Simulation summary

## FePtNi2 in #65
PET-OMat-S (machine-learned potential) results
energy of formation: -0.1 eV per atom